La2Si3O9 [P-1] by r2SCAN+rVV10 → magnetic moment 0.00 μB/atom